monoclinic Cd₃HgZn₂Se₆ [Cm] by PBEsol → E_f -0.53 eV atom⁻¹
rhombohedral Sn₆PbSi₃ [R3m] by PBEsol → E_f 0.21 eV atom⁻¹
orthorhombic ordered InAs₀.₈Sb₀.₂ [Imm2] by r2SCAN → E_f -0.35 eV atom⁻¹
orthorhombic Rb₃K₃Hg₃Te₂Se [Imm2] by r2SCAN → E_f -0.91 eV atom⁻¹
tetragonal ScTiS [P4/nmm] by HSE06 → E_f -1.35 eV atom⁻¹
rhombohedral Mg₄ZnS₄Se [R3m] by AM05 (remark: doubtful: it includes the strain energy of another functional's geometry) → E_f -1.19 eV atom⁻¹
Ni3Co2Cu [P-3m1] by MS1 (remark: doubtful: it includes the strain energy of another functional's geometry) → E_f 0.01 eV atom⁻¹
tetragonal Ti₃RuZn₄ [P4/mmm] by AM05 (remark: doubtful: it includes the strain energy of another functional's geometry) → E_f -0.25 eV atom⁻¹